Computed values

compound	system	functional	remark	result
bare Cu(111)	reaction Ru(EtCp)2 → C14H17Ru* + H* (by C-H scission; Ru(EtCp)2 = bis(ethylcyclopentadienyl)ruthenium) at a full inhibitor layer of butylsilane (bound by SiH3(nBu) → SiC4H11* + ½ H2; 6.1 per nm²), less one molecule per cell,, 1.48 nm² cell	r2SCAN+rVV10	an unconfirmed saddle	atoms-in-molecules (AIM) charge of the reacting Cu atom at the transition state 0.18 e; atoms-in-molecules (AIM) charge of the reacting C atom at the transition state -0.18 e; atoms-in-molecules (AIM) charge of the reacting H atom at the transition state -0.14 e
TiN(100) (clean surface)	H2 adsorbed on a full inhibitor layer of hexafluoroacetylacetone (enol) (bound by Hhfac → C5HO2F6* + ½ H2; 2.8 per nm²), 1.78 nm² cell	r2SCAN+rVV10	-	change in surface dipole moment per simulation cell upon adsorption (positive when its positive end faces outward) -0.01 e Å; ΔWF upon adsorption 0.00 eV; zero-point energy (ZPE) contribution to the adsorption energy 0.14 eV; harmonic adsorption entropy at 250 °C and 1 bar -105 J/(mol K)